gas-phase dissociation GeMe3(NMe2)⁺ → GeMe2(NMe2)⁺ + CH3
functional: ωB97M-V//ωB97X-D3(BJ)
remark: not checked against measurements
dissociation energy at 0 K: 1.76 eV

unsupported 6-cation-layer HfO₂ (001) slab cleaved from the tetragonal P42/nmc phase, reference cell for hkl: 3.6 × 3.6 × 5.2 Å, O → NH substitutions per face: 1 per 25 Å²
functional: HSE06 on r2SCAN+rVV10 geometries
remark: this method missed its lab check; it may have no barrier to the lower form; sensitive to the arrangement of H; only metastable; the k-mesh can miss a band edge
ionisation energy (from the bulk band edge, mean of both faces): 8.01 eV

amorphous InGaZnO₄, Zn atom (neighbours O at 1.88, 1.89 and 1.94 Å; nearest metal Zn at 2.84 Å; 2.19 Å from the defect) at an O vacancy (charge +2; the missing O was bonded to 2 In and 2 Zn; nearest metals Zn at 2.2 Å, In at 2.4 Å, In at 2.4 Å, Ga at 3.0 Å and Zn at 3.5 Å)
functional: DFT-r2SCAN
remark: not checked against measurements; a learned potential made the glass; includes a lasting rearrangement of the glass; without the cell's charged background, about 0.2 eV higher per unit of positive charge; with the core hole its sign may differ
initial-state Zn 1s binding-energy shift (relative to its element's mean in the defect-free film): 0.91 eV
initial-state Zn 1s binding-energy shift (relative to the same atom without the defect): 1.03 eV

cubic diamond (C), substitutional Fe impurity (Fe_C), N↑ − N↓ equivalent to 1 μB at q = +1 and 0 μB at q = 0
functional: r2SCAN + one-dimensional multiphonon theory with HSE06 coupling
remark: one charge would lose its carrier to a band; other routes probably dominate; depends on where the coupling is taken; such values missed their lab check badly, and real capture can be far faster
direct multiphonon capture cross-section at 300 K (hole capture at charge 0): 1.4e-21 cm²